DFT results

HSE06 run on Si-I, C-Au pair (C_i–Au_Si), charge -2, spin 1/2, about Cs symmetry, nucleus: Si with 4 Si at 2.34 to 2.36 Å, 3.23 Å from the atom with the most spin, mean of 2 alike finished: spin density integrated over the atom's Voronoi cell = 0.027 electrons, s-projected spin magnetization within the atom's PAW sphere = 0.004 electrons, atomic p spin population ρp (PAW sphere) = 0.009 electrons, d-orbital spin population in the atom's PAW sphere = 0.001 electrons